Computed values

We ran LDA on Ge1 Hf1 O4 in P-4m2, No. 115 and found that its calculated smallest valence-to-conduction band gap at the same k-point is 1.187 eV.
We ran MGGAC on bcc SF6 and found that its calculated smallest valence-to-conduction band gap at the same k-point is 8.130 eV.
We ran EV93 on C4H9N7 in P21/m, No. 11 and found that its calculated smallest valence-to-conduction band gap at the same k-point is 5.267 eV.
We ran HSE06+D3(BJ) on hafnium titanium sulfide (HfTi2S6) in P-31m, No. 162 and found that its calculated smallest valence-to-conduction band gap at the same k-point is 1.603 eV.
We ran LC-ωPBE on thallium palladium selenide (Tl2Pd3Se4) in Fmmm, No. 69 and found that its calculated smallest valence-to-conduction band gap at the same k-point is 4.112 eV.
We ran GLLB-SC on ZrPt2S6 in C2/m (-1.5% uniaxial strain along [010], other dimensions held) and found that its calculated smallest valence-to-conduction band gap at the same k-point is 1.987 eV.
When He in P63/mmc, No. 194 is calculated with RS-DDH, the calculated smallest valence-to-conduction band gap at the same k-point is 26.91 eV.
We ran HSE on Mg1 O6 P2 in P-31m, No. 162 (on the lattice of MgAs2O6) and found that its calculated smallest valence-to-conduction band gap at the same k-point is 5.962 eV, its Voigt–Reuss–Hill shear modulus is 81.26 GPa, its Hill-averaged Young's modulus is 189.6 GPa, its elastic stiffness c11 is 322.6 GPa, its elastic stiffness c12 is 72.17 GPa and its elastic stiffness c13 is -2.41 GPa.